Computed values

Task: estimate the SevenNet-l3i5 (machine-learned potential) result for Ta2CoAl3 (R-3m).
Answer: volume 14.7 A^3/atom

Task: estimate the PBEsol result for Cu3O (P6_322).
Answer: softest optical mode frequency at q = 0 (negative if unstable) 63.83 cm^-1